Simulation summary

When As$_{41}$Ge$_{28}$Se$_{31}$ glass is calculated with r2SCAN+rVV10 (remark: a learned potential made the glass), the specific heat capacity in the harmonic approximation at 500 K is 0.323 kJ/(kg K) and the specific heat capacity in the harmonic approximation at 600 K is 0.325 kJ/(kg K).
When Se$_7$Sn$_{15}$Te$_{78}$ glass is calculated with r2SCAN+rVV10 (remark: a learned potential made the glass), the specific heat capacity in the harmonic approximation at 500 K is 0.201 kJ/(kg K) and the specific heat capacity in the harmonic approximation at 600 K is 0.202 kJ/(kg K).
We ran r2SCAN meta-GGA on amorphous Fe76B16Si8 (remark: a learned potential made the glass) and found that its specific heat capacity in the harmonic approximation at 500 K is 0.507 kJ/(kg K) and its specific heat capacity in the harmonic approximation at 600 K is 0.516 kJ/(kg K).
We ran r2SCAN meta-GGA on non-crystalline B$_{24}$Co$_{35}$Fe$_{27}$Si$_{14}$ (remark: a learned potential made the glass) and found that its specific heat capacity in the harmonic approximation at 500 K is 0.550 kJ/(kg K) and its specific heat capacity in the harmonic approximation at 600 K is 0.562 kJ/(kg K).